compound	symmetry	functional	width of hyperbolic range [eV]	mean interband ε2 from 800 to 2500 nm
hexagonal Al₂Ni₃Ba	P6/mmm	r2SCAN	0.00	40
orthorhombic GaPd₂Ba₂	Fdd2	r2SCAN	0.00	32
tetragonal Ga₂Pt₂Y	P4/nmm	r2SCAN	0.00	47
hexagonal Ga₃Ir₂Sc₃	P6̄2m	r2SCAN	0.00	61